## CoRb2I4 in P21/m
r2SCAN+U+rVV10 and HSE06 results
strongest infrared line: 211 cm-1
strongest infrared line's intensity: 60.0 km/mol
total infrared intensity: 325 km/mol
highest polar longitudinal frequency: 220 cm-1

## WDyO4Br in P-1
r²SCAN results
strongest infrared line: 745 cm-1
strongest infrared line's intensity: 1246 km/mol
total infrared intensity: 5091 km/mol
highest polar longitudinal frequency: 1000 cm-1

## YAgF4 in P4/mmm
r²SCAN results
strongest infrared line: 211 cm-1
strongest infrared line's intensity: 843 km/mol
total infrared intensity: 1568 km/mol
highest polar longitudinal frequency: 442 cm-1

## Mn2P3O11 in P-1
r2SCAN+U and HSE06 results
strongest infrared line: 994 cm-1
strongest infrared line's intensity: 2696 km/mol
total infrared intensity: 18035 km/mol
highest polar longitudinal frequency: 1277 cm-1